First-principles data

formula  symmetry  theory  remark  lowest zone-center optical phonon frequency (negative if imaginary) [cm^-1]
monoclinic ordered W₀.₈Mo₀.₂S₂  Cm  MACE-MPA-0+D3(BJ) (machine-learned potential)  -  51.60
rhombohedral Al₂NP  R3m  PBEsol  -  147.6
monoclinic BiNbS₂Se₂  Pm  PET-OMat-S+D3(BJ) (machine-learned potential)  -  -54.96
monoclinic In₃Al₂P₂As₃  Cm  PBEsol  -  52.80
rhombohedral Ga₃Al₂As₃Sb₂  R3m  PBEsol  -  37.15
MnFeNi  P3m1  MACE-MPA-0 (machine-learned potential)  -  103.3
orthorhombic Cd₃SSeTe  Imm2  PBE  -  36.02
orthorhombic TaNb₂CN₂  Imm2  PET-OMat-S (machine-learned potential)  -  112.2
Ga4PAsSb2  Cm  PET-OMat-S (machine-learned potential)  -  46.57
IrCo2Ni  P21/m  PET-OMat-S (machine-learned potential)  -  93.56
TaSiC2  P3m1  PET-OMat-S (machine-learned potential)  -  131.7
tetragonal ordered Ga₀.₂Al₀.₈P  I4̄  PBEsol  -  132.2
monoclinic ZrSnS₄  P2/m  rev-vdW-DF2  -  27.54
orthorhombic InAl₄P₃As₂  Imm2  PBEsol  -  57.00
W2MoSi6  C222  MACE-MPA-0 (machine-learned potential)  -  126.7
tetragonal WGeSi  I4mm  SevenNet-l3i5 (machine-learned potential)  -  157.1
tetragonal Li₄NF  I4₁/a  PET-MAD-S 1.6 (machine-learned potential)  -  139.3
Cd3Br4Cl2  P-1  PET-OMat-S+D3(BJ) (machine-learned potential)  -  40.17
rhombohedral BaPbSSe  R3m  SevenNet-0 (machine-learned potential)  -  16.75
HfTi2N3  I4/mmm  PBE  -  157.4
monoclinic In₃GaSe₃S  Pm  PET-OMat-S+D3(BJ) (machine-learned potential)  -  32.95
tetragonal Ti₂RuAl  P4/mmm  PBEsol  -  173.9
orthorhombic In₂GaTe₃  Immm  LDA  -  43.18
rhombohedral CdZnAsI  R3m  PBEsol  -  36.55
TiHfCN  P4/mmm  PBE  -  218.3
rhombohedral Cd₂Zn₃S₃Te₂  R3m  Stillinger-Weber (force field)  -  41.19
rhombohedral C (carbon)  R3̄m  LDA  -  35.00
orthorhombic CsCuCl₂Br  Cmcm  PET-OMat-S (machine-learned potential)  -  -27.31
GeBiTe2  P2/m  PET-MAD-S 1.6 (machine-learned potential)  -  -83.68
monoclinic ordered Hf₀.₅Zr₀.₅Au₂  C2/m  PET-OMAD-S (machine-learned potential)  -  75.68
monoclinic Mg₅Cd  C2/m  PET-OMAD-S (machine-learned potential)  -  49.34
Ir4ZnAlB4  C2/m  PET-OMat-S (machine-learned potential)  doubtful: it relaxed to a cell whose proportions differ from the given one's by over 8%  95.63